Simulation summary

hydroxylated monoclinic HfO2(001), with 7.6 bridging OH per nm², surface Hf atom (bonded to 6 O, and to O of the adsorbate; 1.1 Å below the adsorbate-free surface's top heavy atom) beside the adsorbed product of the step O-H* + Ti(OiPr)4 → O-Ti(OiPr)3* + iPrOH, coverage 0.95 per nm² | r2SCAN on r2SCAN+rVV10 geometries (remark: the product may have lower forms) | initial-state Bader charge of Hf (no core hole): 2.65 e | final-state Bader charge of Hf, including the core-hole charge: 2.80 e
amorphous In-Ga-Zn-O (In:Ga:Zn = 1:3:6), Ga atom (bonded to 4 O; 3.26 Å from the defect) at interstitial H (charge +1; as a hydroxyl; nearest metals Ga at 2.4 Å, Zn at 2.6 Å, Zn at 2.6 Å, Ga at 2.8 Å and Zn at 3.1 Å) | DFT (r2SCAN) (remark: not checked against measurements; a learned potential made the glass; without the cell's charged background, about 0.2 eV higher per unit of positive charge; with the core hole its sign may differ) | initial-state Ga 1s core-level shift (CLS) from the mean Ga binding energy in the defect-free film: 0.45 eV | Ga 1s BE shift (initial state only, same atom, defective minus pristine): 0.02 eV
rhombohedral Bi2Se3 in R-3m, Co on Bi's site | DD-RSH-CAM (remark: this charge state isn't settled) | closest cobalt–selenium distance, charge state -1: 2.63 Å | displacement of Co from the lattice site in charge state -1: 0.09 Å
α-cristobalite SiO2(101) surface with 4.9 single silanol groups/nm², reaction O-In(NMe2)2* + NH3 → O-In(NH2)(NMe2)* + HNMe2 (co-reactant's ligand exchange; following O-H* + In(NMe2)3 → O-In(NMe2)2* + HNMe2; the grafted In is bonded to one O and one OH of the surface), A_cell = 1.63 nm² | RPBE//r2SCAN+rVV10 (remark: not checked against measurements; the starting surface has a lower form) | energy of adsorption of the unreacted species (exothermic taken as negative): -0.36 eV | E_rxn (non-interacting reactants to non-interacting products): 0.28 eV | energy of the separated products relative to the separated reactants for the best site identified: -0.29 eV | reaction energy from isolated reactants to adsorbed products (before desorption): -0.47 eV | ΔE_des (gaseous product): 0.75 eV
La,Cl-codoped polar orthorhombic ZrO2 (Pca2₁) with La on 3.12% of cation sites and Cl on 1.56% of anion sites, zero stress, one Zr31LaO63Cl SQS supercell, coherent switching path through the t-phase | r2SCAN+rVV10 (remark: not checked against measurements) | ΔE_sw (switching barrier): 55.9 meV per formula unit | reaction energy of polarization switching, E_final − E_initial, without dopant rearrangement: 11.5 meV per formula unit | P_s = ΔP/2 along the c axis: 51.9 μC/cm2
MgO in Fm-3m, Co on Mg's site, charge 0, spin 3/2, about D2h symmetry, nucleus: Mg with 6 O at 2.09 to 2.10 Å, 4.21 Å from the atom with the most spin, mean of 6 alike | DD-PBE0 on HSE06 geometries (remark: the isotropic part lacks core polarization) | ²⁵Mg isotropic hyperfine coupling constant: -0.49 MHz | anisotropic ²⁵Mg hyperfine coupling constant b (A∥ = a + 2b): -0.10 MHz
InGaZnO4 (indium gallium zinc oxide) in P2/m, zinc-on-gallium antisite defect adjacent to magnesium replacing zinc, ordered cations, spin moment of 1 μB in the 0 charge state and 0 μB in the -1 charge state | DD-r2SCAN (remark: the carrier changes its orbital on the way; such barriers missed their lab check, and real ones can be far lower) | ΔE_b for electron capture, q = 0 (classical, from potential energy curves along the configuration coordinate): 0.47 eV | E_b (Marcus), electron capture, q = 0: 0.70 eV | Marcus-theory energy barrier to hole capture, initial charge -1: 0.01 eV
4H-SiC (P63mc) with Pb on 1.56% of the C sites (7.6×10²⁰ cm⁻³), periodic array of neutral dopants, site beside 4 Si (hexagonal), at the undoped r2SCAN lattice, site symmetry 3m, no spin-orbit coupling | HSE06 on r2SCAN geometries (remark: not checked against measurements; another form is close in energy, and other methods may prefer it) | computed mean energy of the lowest Pb p level in the gap (above the valence band edge): 0.84 eV | computed bottom of the lowest Pb p level in the gap (above the valence band edge): 0.80 eV | computed top of the lowest Pb p level in the gap (above the valence band edge): 0.88 eV | filling of the lowest Pb p level in the gap: 100 % | share on Pb of the lowest Pb p level in the gap: 33 %
freestanding (100)-oriented film of TiO2 in the α-PbO2 structure (Pbcn, 6 cation layers thick), orientation given for a 4.5 × 5.5 × 4.9 Å bulk cell, each surface carrying 3 adsorbed H2O per 27 Å² | r2SCAN+rVV10 (remark: not checked against measurements) | avg. bond length (cation layer no. 1 from the surface, top/bottom avg.): 1.934 Å | avg. bond length (cation layer no. 2 from the surface, top/bottom avg.): 1.939 Å | avg. bond length (cation layer no. 3 from the surface, top/bottom avg.): 1.941 Å
an intermediate of the gas-phase ligand exchange Pt(CH2CHCH2)2 + GeH4 → PtH(CH2CHCH2) + GeH3CH2CHCH2, singlet, whose only reacting bonds are the old Pt-C and the new Pt-H | ωB97X-D3(BJ) | d(Ge–C) for the bond formed by the reaction: 3.28 Å | germanium-carbon bond order from Mayer analysis for the bond that the reaction forms: 0.00
Ti at the Σ13 (510)[001] symmetric tilt grain boundary in fcc Al, one solute per 1.22 nm² of GB, occupying the Al site that is most compressed | DFT (r2SCAN) (remark: this method missed its lab check; may depend on the cell's size) | dopant or impurity segregation energy, bulk Al substitutional site as zero (negative if trapped): 0.47 eV
amorphous In-Ga-Zn oxide (In:Ga:Zn = 1:4:1), O atom (bonded to 2 Ga and 1 Zn; 2.94 Å from the defect) at interstitial H (charge +1; as a hydroxyl; nearest metals Ga at 2.3 Å, Ga at 2.6 Å, In at 2.7 Å, Zn at 3.0 Å and Ga at 3.2 Å) | LAK on r2SCAN geometries (remark: such values missed their lab check; a learned potential made the glass) | NQCC C_Q for ¹⁷O: 5.82 MHz
β-ZrF4(-111), reaction Zr* + 4 F* + 4 SiH4(g) → Zr vacancy + ZrH4(g) + 4 SiH3F(g) at a top Zr atom (originally bonded to 6 F), 1.80 nm² cell | HSE06-D3(BJ)//r2SCAN+rVV10 (remark: r2SCAN+rVV10 missed its lab check on which materials etch) | energy of the overall reaction per atom removed: 7.36 eV
gas-phase dissociation Mo(NtBu)Cl → Mo(NtBu) + Cl | CCSD(T)//ωB97X-D3(BJ) (remark: not checked against measurements; some of this molecule's thresholds have a large triples correction; a ground state's spin is unsure; spin-contaminated) | bond cleavage energy at 0 K: 4.95 eV
indium zinc oxide (amorphous, 2 In per 1 Zn), O atom (bonded to 1 In and 2 Zn; 3.26 Å from the defect) at interstitial H (charge +1; as a hydroxyl; nearest metals Zn at 2.4 Å, In at 2.6 Å, Zn at 2.8 Å, In at 2.9 Å and In at 2.9 Å) | DFT (r2SCAN) (remark: such values missed their lab check; a learned potential made the glass) | NQCC C_Q for ¹⁷O: -1.88 MHz | η_Q: 0.76
Ni2 cluster on H-terminated Si(111) (one H per top Si atom), minimum-energy geometry found, adsorbate–surface reaction allowed | r2SCAN+rVV10 (remark: this method missed its lab check; an atom lies within the surface; the lowest form lies wholly beneath the top layer; it reacts with the surface, and a lower structure may well be missing) | E/atom above the bulk metal: 0.82 eV
clean β-Ga2O3(010) surface, surface Ga atom (bonded to 2 O, and to 2 F of the adsorbate; 0.2 Å below the adsorbate-free surface's top heavy atom) beside reacted NF3 (split into NO (with O from the slab, with no bond to the surface) and 3 × F (on Ga)), adsorbed at a surface density of 0.73 × 10¹⁴ per cm² | r2SCAN ΔSCF on r2SCAN+rVV10 geometries (remark: its lab check passed, but had no case like this; the surface is metastable, as it has a lower form; other products may be lower) | E_B(Ga 2p3/2) − E_B(substrate Ga 2p3/2): 1.28 eV | initial-state contribution to the Ga 2p3/2 core-level shift relative to the substrate peak: 0.93 eV | final-state (screening) contribution to the Ga 2p3/2 binding energy shift from the substrate line: 0.35 eV
uncovered (111) face of iridium, C atom (bonded to 3 H and N) of intact adsorbed MeNH2, adsorbed at a surface density of 0.98 × 10¹⁴ per cm² | r2SCAN+rVV10 | d(C–H): 1.09 Å | d(C–N): 1.48 Å | height above the topmost non-hydrogen atom of the adsorbate-free surface: 3.0 Å
NbSi2 in P6222, C40 structure, in tension along [2-1-10], other stresses relaxed | DFT (r2SCAN) | elastic modulus E in the small-strain limit: 343 GPa
gallium zinc oxide (amorphous, 1 Ga per 2 Zn), O atom (bonded to 1 Ga and 3 Zn; 3.12 Å from the defect) at an O vacancy (charge 0; the missing O was bonded to 4 Zn; nearest metals Zn at 1.4 Å, Zn at 1.4 Å, Zn at 1.7 Å, Zn at 3.1 Å and Zn at 3.4 Å) | LAK on r2SCAN geometries (remark: such values missed their lab check; a learned potential made the glass) | NQCC C_Q for ¹⁷O: -2.08 MHz
NbN (niobium mononitride) in P-6m2, solute Au atoms, Δμ_i ≤ 0 and vacancy E_f ≥ 0 as the only bounds on the rich limits, no limits from other compounds | PBEsol on r2SCAN geometries (remark: the same calculation in r2SCAN missed its lab check; this route is in doubt) | Nb-rich equilibrium activation enthalpy of diffusion via V_N, with its most stable site as the zero of energy: 7.24 eV | equilibrium E_a for N-vacancy-assisted diffusion from the ground-state site, N-rich: 15.23 eV
rupture of the Si–N bond of Si(NH2)2F-NHSiH3 (a molecular model of silicon nitride) by the HF2⁻ anion together with the NH4⁺ cation in water, associative route in 1 M pre-associated etchant with 3 extra explicit solvent waters | LC-ωPBE-D3(BJ)/SMD//B3LYP-D4 (remark: this method missed its lab check) | complexation free energy at 25 °C (reactant complex minus separated reactants): 19.9 kJ mol⁻¹ | Gibbs free energy of the second intermediate (adduct) relative to the separated reactants at 25 °C: -24.8 kJ mol⁻¹ | relative Gibbs energy of the third transition state (Si-O bond formation, 25 °C, separated reactants = 0): -6.7 kJ mol⁻¹ | G_rel of the 3rd intermediate (adduct, T = 25 °C, zero at isolated reactants): -53.0 kJ mol⁻¹
reaction NiCl2* → NiCl* + Cl* on Ni/Si-terminated NiSi(111) precovered with 6.9 Cl per nm², slab cell with a surface area of 1.16 nm² | RPBE//rev-vdW-DF2 (remark: the layer rearranges into a higher form than its reference, and a lower one may exist; the saddle has no imaginary mode on a rigid slab) | activation energy from the adsorbed reactant: 0.57 eV | E_a,rev (from separately adsorbed products): 1.30 eV
substitutional P on a Si site at the tetragonal MoSi2(110)/β-Si3N4(0001) coincidence interface, most open Si site substituted (one solute per 0.53 nm²), 3:1 commensurate cells, misorientation 29.9°, Si3N4 strains 3.1% and 2.8% | DFT (r2SCAN) (remark: not checked against measurements; an idealized interface, with no sites tried inside the Si3N4) | bulk-to-segregation-site energy difference for the solute, substitutional in bulk MoSi2 as reference (negative = exothermic segregation): -0.70 eV